Relaxed structures from a DFT study of these cases:
- interstitial Ar in TiC (Fm-3m)
- a neutral C vacancy in TiC (Fm-3m)
- Ar trapped at a vacancy of C in TiC (Fm-3m)
- a neutral Ti vacancy in TiC (Fm-3m); reconstructed, with host C displaced off the lattice sites
- Ar trapped at a vacancy of Ti in TiC (Fm-3m)
- Ar migration by the interstitial mechanism in TiC (Fm-3m); at rest Ar takes a site of C and pushes that atom out

They can include metastable forms, forms that only their symmetry keeps from distorting, and reference structures, such as a clean host or a free molecule. Many lattices were held, and may come from another functional. Learned potentials proposed many of the starting structures, and made any amorphous part.

A supercell (1 Ar, 64 C and 64 Ti atoms), relaxed in r2SCAN:
129
Lattice="0 8.6642 8.6642 8.6642 0 8.6642 8.6642 8.6642 0" pbc="T T T"
C 4.335 4.321 2.174
C 6.497 6.5 2.158
C 8.675 8.66 2.175
Ar 2.272 2.048 2.272
C 4.338 2.154 4.338
C 2.174 4.322 4.334
Ti 4.336 4.327 4.336
C 6.495 4.336 4.317
C 4.331 6.507 4.33
Ti 6.487 6.509 4.321
C 8.659 6.5 4.317
C 6.488 8.665 4.331
Ti 8.669 8.658 4.337
C 10.841 8.655 4.34
C 8.675 10.823 4.337
Ti 8.684 12.978 4.351
Ti 10.837 10.819 4.623
Ti 6.435 4.352 6.434
C 8.63 4.367 6.415
Ti 8.641 6.561 6.435
Ti 6.51 0.003 6.51
C 6.507 2.174 6.506
C 4.318 4.336 6.495
C 2.158 6.5 6.496
Ti 4.322 6.509 6.486
C 6.473 6.525 6.472
C 10.824 6.491 6.506
Ti 12.995 6.488 6.51
Ti 10.836 8.642 6.526
C 4.332 8.665 6.487
Ti 6.487 8.675 6.487
C 8.66 8.678 6.495
C 13.004 8.657 6.509
C 6.498 10.838 6.498
Ti 8.642 10.835 6.533
Ti 13.015 10.823 6.529
C 8.658 13.003 6.484
Ti 10.825 13.013 6.534
C 10.836 10.828 6.565
Ti 8.413 4.586 8.412
C 6.416 4.367 8.63
Ti 10.808 6.544 8.648
Ti 6.435 6.561 8.64
C 8.63 6.581 8.63
Ti 6.534 10.835 8.641
Ti 10.825 15.125 8.645
C 4.318 6.5 8.659
C 12.981 6.487 8.663
C 2.175 8.66 8.675
Ti 4.338 8.658 8.668
C 6.496 8.678 8.659
Ti 8.659 8.694 8.658
C 10.831 8.656 8.669
Ti 12.998 8.663 8.663
C 15.173 8.681 8.665
C 4.338 10.823 8.675
C 8.664 10.842 8.664
Ti 10.828 10.83 8.694
C 13.006 10.829 8.665
Ti 15.112 10.853 8.653
Ti 4.352 12.978 8.683
C 6.484 13.003 8.657
Ti 8.659 12.999 8.659
C 10.819 12.998 8.662
Ti 12.966 13.002 8.659
C 8.657 15.177 8.656
Ti 8.685 17.309 8.684
C 8.776 2.338 8.775
C 10.657 4.225 8.767
C 9.514 3.469 9.514
C 8.768 4.225 10.656
C 6.506 6.491 10.823
Ti 8.648 6.545 10.807
C 10.835 6.54 10.834
Ti 13.024 6.534 10.827
Ti 6.527 8.642 10.835
Ti 15.126 8.636 10.826
C 4.34 8.656 10.84
C 8.669 8.656 10.83
Ti 10.829 8.69 10.828
C 12.997 8.662 10.827
Ti 4.623 10.819 10.836
C 6.566 10.828 10.836
Ti 8.694 10.83 10.828
C 10.834 10.826 10.834
Ti 12.97 10.833 10.834
C 15.118 10.827 10.832
Ti 6.535 13.013 10.824
C 8.663 12.998 10.819
Ti 10.832 12.967 10.831
C 13.004 12.992 10.829
Ti 15.117 13.012 10.808
Ti 8.645 15.125 10.825
C 10.832 15.092 10.832
Ti 13.019 15.133 10.836
Ti 10.842 17.034 10.842
Ti 10.912 4.597 10.911
Ti 17.06 10.748 10.922
Ti 6.511 6.488 12.995
C 8.664 6.487 12.98
Ti 10.828 6.534 13.024
C 6.51 8.657 13.003
Ti 8.663 8.663 12.997
C 10.828 8.662 12.996
Ti 12.996 8.666 12.995
Ti 6.529 10.823 13.014
C 8.665 10.829 13.005
Ti 10.834 10.832 12.97
C 12.994 10.832 12.993
Ti 15.127 10.835 13.027
Ti 8.66 13.002 12.966
C 10.83 12.992 13.003
Ti 13 13 13
C 15.172 12.996 12.981
Ti 10.837 15.133 13.019
C 13.004 15.15 13.003
Ti 13.008 17.318 13.008
Ti 10.826 8.636 15.126
C 10.833 10.827 15.118
Ti 13.027 10.835 15.126
Ti 8.653 10.853 15.111
Ti 10.808 13.012 15.117
C 8.666 8.681 15.173
C 12.982 12.996 15.172
Ti 15.161 13.006 15.16
C 15.163 15.164 15.163
Ti 17.319 15.163 15.161
Ti 10.922 10.748 17.06
Ti 15.162 15.163 17.318

A supercell (1 Ar, 64 C and 64 Ti atoms), relaxed in r2SCAN:
129
Lattice="0 8.6642 8.6642 8.6642 0 8.6642 8.6642 8.6642 0" pbc="T T T"
Ti 8.662 8.67 0.006
C 4.182 4.292 2.07
Ar 2.183 2.22 2.158
C 6.479 6.487 2.16
Ti 8.647 6.48 2.169
C 8.669 8.675 2.17
Ti 4.328 0.006 4.334
C 4.317 2.173 4.312
C 6.478 4.333 4.314
Ti 8.662 4.337 4.336
C 4.324 6.499 4.329
Ti 6.49 6.49 4.329
C 8.658 6.493 4.338
Ti 4.335 8.659 4.33
C 6.493 8.651 4.328
Ti 8.664 8.661 4.33
C 10.828 8.674 4.327
Ti 6.47 10.813 4.347
C 8.663 10.821 4.333
Ti 6.516 2.175 4.351
C 2.135 4.329 4.422
Ti 4.308 4.332 4.377
Ti 10.829 6.482 4.354
Ti 8.602 12.991 4.394
Ti 10.821 10.82 4.602
Ti 4.368 10.79 6.433
Ti 6.548 12.997 6.449
Ti 6.498 0.004 6.499
C 6.498 2.17 6.499
Ti 8.645 2.174 6.481
C 4.337 4.333 6.492
Ti 6.495 4.339 6.501
C 8.682 4.335 6.518
C 2.164 6.507 6.517
Ti 4.34 6.501 6.502
C 6.5 6.49 6.495
Ti 8.666 6.49 6.506
C 10.836 6.49 6.515
Ti 6.507 8.644 6.489
Ti 10.831 8.638 6.528
C 4.342 8.65 6.486
C 8.668 8.651 6.504
C 12.999 8.666 6.499
C 6.517 10.809 6.479
Ti 8.65 10.812 6.527
Ti 13.018 10.825 6.527
C 8.666 12.997 6.515
C 10.832 10.824 6.552
Ti 10.832 13.013 6.557
Ti 4.59 12.917 8.407
C 13.028 6.516 8.631
C 4.37 10.798 8.627
Ti 6.565 10.789 8.628
Ti 15.133 10.826 8.643
C 6.576 12.988 8.641
C 8.685 2.174 8.68
Ti 4.333 4.334 8.664
C 6.503 4.333 8.659
Ti 8.616 4.331 8.688
C 4.336 6.495 8.66
Ti 6.493 6.5 8.656
C 8.665 6.5 8.672
Ti 10.837 6.554 8.678
Ti 4.341 8.647 8.654
C 2.17 8.679 8.669
C 6.511 8.65 8.654
Ti 8.665 8.657 8.66
C 10.83 8.66 8.667
Ti 13.001 8.664 8.66
C 15.162 8.665 8.662
C 8.678 10.822 8.664
Ti 10.836 10.826 8.691
C 13 10.829 8.66
Ti 8.693 12.997 8.665
C 10.839 12.998 8.676
Ti 10.832 15.138 8.658
C 8.669 15.167 8.669
C 10.926 4.299 8.813
C 11.891 4.536 9.769
C 6.476 6.506 10.832
Ti 8.589 6.572 10.845
Ti 12.976 6.556 10.824
Ti 6.525 8.639 10.832
Ti 15.13 8.642 10.83
C 4.322 8.676 10.826
C 8.653 8.682 10.836
Ti 10.818 8.698 10.836
C 12.996 8.659 10.831
Ti 4.614 10.756 10.805
C 6.551 10.833 10.823
Ti 8.693 10.824 10.834
C 10.827 10.838 10.834
Ti 12.969 10.829 10.825
C 15.109 10.821 10.828
Ti 17.06 10.825 10.84
Ti 6.575 13.012 10.814
C 8.651 13.003 10.837
Ti 10.832 12.978 10.832
C 12.982 12.997 10.821
Ti 15.104 13.016 10.829
C 10.822 15.128 10.836
Ti 13.009 15.141 10.829
Ti 10.828 17.089 10.839
C 8.569 4.329 10.86
C 10.768 6.604 10.895
Ti 10.521 4.652 11.13
C 8.637 6.52 13.022
C 6.495 8.67 13.002
Ti 8.647 8.679 13.012
C 10.823 8.679 13.011
C 8.658 10.838 13.002
Ti 10.826 10.83 12.968
C 12.995 10.822 12.983
C 10.824 12.999 13.009
Ti 12.997 12.998 12.969
C 15.145 12.998 12.995
C 12.992 15.167 12.992
Ti 15.152 15.177 13.005
Ti 10.815 6.575 13.067
Ti 10.826 8.641 15.136
C 10.837 10.828 15.113
Ti 10.847 13.016 15.092
C 13.02 12.988 15.085
Ti 13.01 15.176 15.148
C 8.658 8.67 15.165
C 15.168 15.171 15.156
Ti 17.321 15.177 15.174
Ti 10.851 10.76 17.051
Ti 15.178 15.177 17.318

A supercell (1 Ar, 64 C and 64 Ti atoms), relaxed in r2SCAN:
129
Lattice="0 8.6642 8.6642 8.6642 0 8.6642 8.6642 8.6642 0" pbc="T T T"
Ti 0.021 0.004 0.018
Ti 4.328 4.312 0.021
C 4.334 4.321 2.17
Ti 6.506 4.338 2.171
Ti 2.164 4.351 2.193
Ti 4.332 6.478 2.189
C 6.5 6.497 2.171
Ti 8.658 6.491 2.169
Ti 6.514 8.664 2.19
C 8.675 8.663 2.17
Ti 8.644 10.83 2.19
C 2.249 2.082 2.374
C 3.011 1.326 3.514
C 4.15 2.056 4.266
C 6.48 4.32 4.327
Ti 8.664 4.333 4.33
Ti 4.313 4.384 4.309
C 4.333 6.493 4.327
Ti 6.499 6.498 4.329
C 8.676 6.516 4.329
C 6.505 8.663 4.325
Ti 8.61 8.683 4.312
C 10.943 8.848 4.27
C 2.131 4.423 4.364
Ti 4.329 8.665 4.351
C 8.573 10.865 4.364
Ti 10.551 11.106 4.6
C 6.464 2.155 6.482
Ti 8.689 2.189 6.5
Ti 4.299 2.435 6.531
Ti 6.515 4.347 6.488
C 8.664 4.332 6.499
Ti 10.806 4.309 6.5
C 4.323 4.38 6.498
C 2.162 6.519 6.506
Ti 4.337 6.526 6.496
C 6.505 6.491 6.49
Ti 8.649 6.482 6.487
C 10.841 6.53 6.483
Ti 2.188 8.67 6.491
C 4.335 8.661 6.486
Ti 6.47 8.661 6.498
C 8.616 8.674 6.496
Ti 10.56 8.702 6.531
Ar 12.981 8.678 6.459
Ti 4.326 10.809 6.492
C 6.476 10.834 6.506
Ti 6.499 12.983 6.512
C 8.635 13.024 6.527
Ti 8.676 15.159 6.512
Ti 8.569 10.87 6.566
C 10.801 10.859 6.583
Ti 10.793 13.092 6.565
C 4.342 6.481 8.648
Ti 6.52 6.478 8.649
Ti 4.353 8.647 8.62
C 6.515 8.654 8.646
C 10.839 8.667 8.648
Ti 2.181 10.816 8.648
C 12.994 10.824 8.646
C 8.684 2.165 8.688
C 6.507 4.326 8.662
Ti 8.679 4.317 8.677
C 10.832 4.312 8.688
Ti 4.339 4.356 8.686
C 8.67 6.489 8.662
Ti 10.833 6.501 8.661
C 12.992 6.509 8.655
Ti 15.154 6.507 8.665
C 2.164 8.656 8.653
Ti 8.642 8.659 8.687
C 15.151 8.667 8.653
C 4.339 10.83 8.653
Ti 6.509 10.836 8.66
C 8.651 10.838 8.685
Ti 10.828 10.834 8.701
Ti 15.159 10.827 8.661
C 6.494 13 8.672
Ti 8.651 13.01 8.685
C 10.822 13.008 8.685
C 8.659 15.166 8.672
Ti 10.825 15.154 8.659
Ti 12.997 8.661 8.91
Ti 2.163 8.568 10.724
C 4.42 8.575 10.704
Ti 4.432 10.835 10.724
Ti 6.502 4.327 10.823
C 8.672 4.323 10.838
Ti 4.354 6.442 10.769
C 6.525 6.472 10.809
Ti 8.668 6.493 10.823
C 10.832 6.489 10.834
Ti 6.556 8.642 10.771
C 8.68 8.659 10.825
C 6.518 10.832 10.818
Ti 8.673 10.837 10.835
C 10.828 10.832 10.846
C 15.172 10.827 10.834
C 8.662 12.999 10.841
Ti 10.823 12.989 10.835
C 13.002 12.983 10.825
C 10.828 15.143 10.817
Ti 10.814 8.665 10.857
C 13 8.663 10.869
Ti 12.994 10.842 10.858
Ti 4.473 8.525 12.674
C 8.663 6.512 12.997
Ti 10.824 6.532 12.998
C 6.521 8.651 12.998
Ti 8.697 8.67 12.976
C 10.83 8.678 12.996
Ti 6.517 10.811 12.986
C 8.648 10.838 12.999
Ti 10.825 10.835 12.997
C 12.983 10.831 12.994
Ti 15.127 10.836 12.998
C 10.823 13.013 12.999
Ti 12.99 12.962 12.978
C 15.147 12.998 12.998
Ti 17.259 13.065 13.01
Ti 10.85 15.148 12.984
C 13.009 15.141 12.996
Ti 15.176 15.148 12.998
Ti 6.75 8.667 15.16
C 8.706 8.673 15.167
C 10.825 10.836 15.183
C 12.987 12.954 15.164
Ti 12.991 14.909 15.163
C 15.147 15.178 15.166

A supercell (1 Ar, 63 C and 64 Ti atoms), relaxed in r2SCAN:
128
Lattice="0 8.6642 8.6642 8.6642 0 8.6642 8.6642 8.6642 0" pbc="T T T"
Ti 0 -0.001 0
Ti 4.329 4.329 0.003
Ar 2.168 2.166 2.167
C 4.325 4.324 2.166
C 6.498 6.498 2.166
C 8.671 8.671 2.166
Ti 4.329 0.002 4.329
C 4.325 2.166 4.326
Ti 0.003 4.328 4.329
C 2.166 4.325 4.325
Ti 4.332 4.332 4.333
C 6.502 4.335 4.336
Ti 8.662 4.335 4.335
C 4.335 6.502 4.336
Ti 6.499 6.499 4.339
C 8.661 6.494 4.335
Ti 4.335 8.661 4.335
C 6.495 8.661 4.335
Ti 8.667 8.667 4.329
C 10.83 8.672 4.324
C 8.673 10.83 4.324
Ti 2.167 6.524 4.355
Ti 10.834 10.834 4.591
C 6.498 2.166 6.499
C 4.335 4.335 6.503
Ti 6.499 4.338 6.5
C 8.661 4.335 6.495
C 2.166 6.498 6.498
Ti 4.339 6.499 6.5
C 6.498 6.498 6.499
Ti 8.659 6.498 6.499
C 10.83 6.498 6.498
Ti 10.83 8.643 6.524
C 4.335 8.661 6.495
Ti 6.498 8.659 6.499
C 8.662 8.661 6.503
C 12.999 8.661 6.502
C 6.498 10.83 6.498
Ti 8.644 10.83 6.524
C 10.83 10.83 6.545
Ti 13.019 10.831 6.525
C 8.661 12.998 6.502
Ti 10.831 13.019 6.524
Ti 10.83 6.523 8.644
Ti 6.523 10.83 8.644
Ti 15.136 10.829 8.642
Ti 10.829 15.136 8.642
C 8.671 2.165 8.671
Ti 4.335 4.335 8.662
C 6.495 4.335 8.662
Ti 8.667 4.329 8.668
C 10.83 4.323 8.673
C 4.335 6.494 8.662
Ti 6.498 6.498 8.659
C 8.662 6.502 8.662
C 12.999 6.501 8.662
C 2.165 8.67 8.672
Ti 4.329 8.667 8.668
C 6.502 8.661 8.662
Ti 8.661 8.661 8.662
C 10.83 8.662 8.663
Ti 12.998 8.661 8.662
C 15.158 8.661 8.661
C 4.323 10.83 8.673
C 8.662 10.83 8.663
Ti 10.831 10.831 8.687
C 12.997 10.83 8.664
C 6.501 12.998 8.662
Ti 8.661 12.998 8.662
C 10.83 12.997 8.664
C 8.661 15.158 8.661
C 8.673 4.323 10.83
Ti 10.834 4.59 10.835
C 6.498 6.498 10.831
Ti 8.644 6.523 10.831
C 10.83 6.544 10.83
Ti 13.019 6.524 10.832
Ti 6.524 8.643 10.831
Ti 15.136 8.641 10.83
C 4.323 8.672 10.831
C 8.662 8.662 10.831
Ti 10.831 8.686 10.831
C 12.997 8.663 10.831
Ti 4.591 10.833 10.835
C 6.544 10.83 10.831
Ti 8.686 10.831 10.831
C 10.83 10.83 10.831
Ti 12.974 10.829 10.83
C 15.116 10.83 10.831
Ti 17.069 10.826 10.826
Ti 6.524 13.018 10.832
C 8.663 12.997 10.831
Ti 10.829 12.973 10.83
C 12.998 12.997 10.83
Ti 15.137 13.016 10.83
Ti 8.641 15.136 10.83
C 10.83 15.115 10.831
Ti 13.017 15.136 10.83
Ti 10.826 17.069 10.826
C 8.661 6.501 12.999
C 6.501 8.661 12.999
Ti 8.661 8.661 12.999
C 10.83 8.663 12.997
Ti 6.524 10.831 13.019
C 8.663 10.83 12.997
Ti 10.829 10.829 12.974
C 12.998 10.829 12.998
Ti 15.137 10.829 13.017
C 10.83 12.997 12.998
Ti 12.999 12.999 12.999
C 15.158 12.998 12.999
Ti 10.83 15.136 13.017
C 12.998 15.158 12.999
Ti 15.162 15.161 13.002
Ti 10.829 8.641 15.137
Ti 8.641 10.829 15.137
C 10.83 10.83 15.117
Ti 13.017 10.829 15.137
Ti 10.83 13.016 15.137
C 8.661 8.661 15.159
C 12.998 12.998 15.159
Ti 15.162 13.001 15.162
Ti 13.001 15.161 15.162
C 15.162 15.161 15.162
Ti 17.321 15.161 15.161
Ti 15.161 17.321 15.161
Ti 10.826 10.826 17.071
Ti 15.161 15.161 17.322

A supercell (1 Ar, 64 C and 63 Ti atoms), relaxed in r2SCAN:
128
Lattice="0 8.6642 8.6642 8.6642 0 8.6642 8.6642 8.6642 0" pbc="T T T"
C 0.531 0.532 0.326
C 8.129 8.13 0.326
C 2.171 2.171 2.172
Ti 4.347 2.184 2.174
Ti 2.183 4.348 2.174
C 4.331 4.332 2.171
Ti 6.48 4.317 2.174
Ti 4.316 6.481 2.174
C 6.492 6.493 2.173
C 4.331 2.169 4.333
Ti 6.495 2.168 4.337
C 2.168 4.332 4.333
Ti 4.332 4.332 4.339
C 6.494 4.333 4.333
Ti 8.663 4.354 4.317
Ti 2.167 6.496 4.337
C 4.332 6.495 4.334
Ti 6.503 6.504 4.326
C 8.661 6.516 4.315
Ti 10.815 6.513 4.311
Ti 4.354 8.664 4.317
C 6.515 8.662 4.315
C 10.813 8.667 4.314
Ti 12.974 8.665 4.316
Ti 6.512 10.816 4.311
C 8.666 10.814 4.314
Ti 10.825 10.825 4.326
Ti 8.665 12.975 4.316
Ti 8.663 8.664 4.46
C 6.513 2.151 6.505
Ti 8.668 2.41 6.466
C 4.331 4.332 6.503
Ti 6.481 4.355 6.505
C 8.667 4.372 6.5
Ti 10.851 4.366 6.486
C 2.15 6.514 6.505
Ti 4.354 6.482 6.505
C 6.495 6.496 6.505
Ti 8.661 6.51 6.51
C 10.83 6.499 6.496
Ti 12.962 6.478 6.485
Ti 2.409 8.669 6.466
C 4.371 8.668 6.5
Ti 6.509 8.661 6.51
C 8.665 8.666 6.481
Ti 10.817 8.668 6.513
C 12.957 8.661 6.5
Ti 14.918 8.66 6.464
C 6.498 10.83 6.496
Ti 8.667 10.818 6.513
C 10.832 10.833 6.505
Ti 12.974 10.848 6.505
Ti 4.365 10.852 6.486
Ti 6.476 12.963 6.485
C 8.66 12.957 6.5
Ti 10.847 12.974 6.505
Ti 8.659 14.919 6.464
C 8.717 1.939 8.695
C 6.511 4.319 8.666
C 10.839 4.341 8.661
Ti 12.996 4.332 8.663
Ti 8.679 4.377 8.678
C 4.318 6.512 8.666
Ti 6.494 6.494 8.665
C 8.666 6.483 8.666
Ti 10.825 6.502 8.664
C 12.987 6.488 8.662
Ti 12.951 8.65 8.682
C 15.387 8.61 8.693
C 1.938 8.718 8.695
Ti 4.377 8.68 8.678
C 6.482 8.667 8.666
Ti 8.662 8.663 8.661
C 10.845 8.662 8.665
C 4.34 10.84 8.661
Ti 6.502 10.826 8.664
C 8.661 10.845 8.665
Ti 10.832 10.833 8.666
C 13.009 10.816 8.666
Ti 15.156 10.836 8.668
C 6.487 12.988 8.662
Ti 8.649 12.951 8.682
C 10.815 13.01 8.666
Ti 12.996 12.997 8.668
Ti 10.835 15.157 8.668
C 8.609 15.389 8.693
Ti 8.686 2.262 10.838
Ti 6.489 4.336 10.823
C 8.669 4.306 10.824
Ti 4.335 6.49 10.823
C 6.492 6.493 10.824
Ti 8.661 6.488 10.809
C 10.831 6.497 10.831
Ti 15.068 8.64 10.839
Ti 2.261 8.687 10.838
C 4.306 8.67 10.824
Ti 6.487 8.662 10.809
C 8.664 8.664 10.797
Ti 10.841 8.665 10.812
C 13.021 8.658 10.823
C 6.497 10.832 10.831
Ti 8.664 10.842 10.812
C 10.835 10.836 10.824
Ti 12.991 10.839 10.825
C 15.194 10.797 10.813
C 8.657 13.022 10.823
Ti 10.838 12.992 10.825
C 12.995 12.996 10.822
Ti 8.639 15.069 10.839
C 10.797 15.195 10.813
Ti 8.664 8.665 12.772
C 8.662 6.499 13.011
C 6.499 8.663 13.011
C 10.826 8.666 13.011
C 8.665 10.827 13.011
Ti 10.835 10.835 12.992
C 13.003 10.832 12.986
C 10.831 13.004 12.986
Ti 12.996 12.997 12.984
C 15.16 12.988 12.986
C 12.987 15.161 12.986
Ti 15.157 15.157 12.99
C 12.995 12.996 15.149
Ar 8.663 8.664 15.231
C 10.826 10.827 15.159
C 15.167 15.168 15.161
Ti 10.891 10.892 17.319
Ti 15.099 15.1 17.316

A supercell (1 Ar, 64 C and 63 Ti atoms), relaxed in r2SCAN:
128
Lattice="0 8.6642 8.6642 8.6642 0 8.6642 8.6642 8.6642 0" pbc="T T T"
Ti 4.365 4.365 -0.001
C 8.623 8.743 1.924
C 2.164 2.173 2.172
Ti 4.326 2.168 2.167
C 4.341 4.34 2.166
Ti 4.348 6.498 2.159
C 6.513 6.507 2.164
Ti 10.851 8.684 2.384
C 4.342 2.167 4.339
C 2.172 4.334 4.333
Ti 4.342 4.334 4.333
C 6.501 4.333 4.332
C 4.335 6.497 4.328
Ti 6.502 6.493 4.33
C 8.662 6.512 4.324
Ti 10.822 6.489 4.35
C 6.498 8.664 4.338
C 8.661 10.832 4.341
Ti 4.365 0 4.364
Ti 2.174 2.186 4.36
Ti 8.634 8.67 4.372
C 10.822 8.667 4.356
Ti 4.348 2.16 6.497
C 6.513 2.164 6.506
C 4.335 4.328 6.496
Ti 6.502 4.33 6.492
C 8.662 4.325 6.511
Ti 10.822 4.351 6.488
Ti 0.016 6.503 6.502
C 2.158 6.501 6.5
Ti 4.32 6.501 6.5
C 6.501 6.497 6.497
Ti 8.662 6.492 6.491
C 10.835 6.498 6.497
Ti 13.02 6.513 6.512
C 4.317 8.663 6.508
Ti 6.503 8.661 6.486
C 8.663 8.661 6.478
Ti 10.84 8.661 6.516
C 13.027 8.667 6.514
C 6.492 10.834 6.504
Ti 8.66 10.827 6.501
C 10.835 10.822 6.497
Ti 6.497 12.993 6.497
C 8.663 12.978 6.485
Ti 10.834 12.963 6.474
Ar 1.829 8.636 8.635
C 8.623 1.924 8.743
Ti 10.851 2.386 8.683
C 6.498 4.338 8.664
Ti 8.634 4.373 8.669
C 10.822 4.357 8.666
C 4.316 6.509 8.662
Ti 6.503 6.486 8.66
C 8.663 6.479 8.66
Ti 10.84 6.517 8.661
C 13.027 6.515 8.666
Ti 4.499 8.658 8.658
C 6.5 8.662 8.662
Ti 8.675 8.655 8.654
C 10.858 8.658 8.657
Ti 12.996 8.671 8.67
C 15.457 8.736 8.736
C 4.3 10.818 8.666
Ti 6.507 10.836 8.663
C 8.661 10.809 8.66
Ti 10.829 10.802 8.66
C 13.009 10.827 8.663
Ti 15.112 10.886 8.675
Ti 8.648 12.939 8.659
C 10.837 12.932 8.662
C 6.498 12.991 8.665
Ti 12.999 12.981 8.661
Ti 10.805 14.903 8.656
C 8.698 15.038 8.673
Ti 6.57 15.154 8.668
C 16.718 9.312 9.312
C 8.661 4.342 10.832
Ti 10.838 4.361 10.85
C 6.492 6.505 10.833
Ti 8.66 6.502 10.826
C 10.835 6.498 10.821
C 4.3 8.666 10.817
Ti 6.507 8.664 10.835
C 8.661 8.661 10.808
Ti 10.83 8.661 10.801
C 13.008 8.664 10.826
C 6.494 10.831 10.83
Ti 8.659 10.827 10.826
C 10.828 10.829 10.829
Ti 12.998 10.84 10.839
Ti 6.498 12.992 10.832
C 8.662 12.985 10.839
Ti 10.831 12.965 10.85
C 12.988 13.003 10.836
Ti 15.147 13.009 10.844
Ti 8.67 15.128 10.793
C 10.816 15.176 10.819
Ti 12.981 15.168 10.825
Ti 15.112 8.675 10.885
C 15.122 10.88 10.88
Ti 17.321 10.914 10.913
Ti 8.648 8.659 12.938
C 10.837 8.663 12.931
Ti 6.498 6.498 12.993
C 8.663 6.486 12.977
Ti 10.834 6.475 12.963
C 6.498 8.666 12.991
Ti 12.999 8.661 12.98
Ti 6.498 10.832 12.991
C 8.662 10.839 12.984
C 12.988 10.837 13.002
Ti 15.147 10.844 13.008
Ti 10.831 10.851 12.964
Ti 8.659 12.99 12.989
C 10.829 12.999 12.998
Ti 12.993 13.009 13.008
C 15.155 13.011 13.011
Ti 17.323 13.02 13.019
C 13.002 15.167 13.007
Ti 10.805 8.656 14.903
C 8.698 8.673 15.037
Ti 8.67 10.793 15.127
Ti 6.57 8.669 15.153
C 10.816 10.82 15.175
Ti 12.981 10.826 15.167
C 13.002 13.008 15.167
C 15.195 15.185 15.184
